DFT results

[r2SCAN] hexagonal manganese monogermanide (MnGe) [P6_3/mmc], (11-23) facet: surface formation energy = 1.26 J m-2
[r2SCAN] monoclinic Ba2P7I [P2_1/m]: crystallographic density D_x = 3.77 g/cm³, formation energy ΔE_cp relative to the most competing phases = -27 meV per atom, cohesive energy (E_coh) = 3.78 eV/atom
[r2SCAN] rhombohedral Ti3MoC4 [R-3m]: K_0 = 286 GPa
[HSE06] Sc2GeN [P63/mmc]: theoretical band gap = 0.00 eV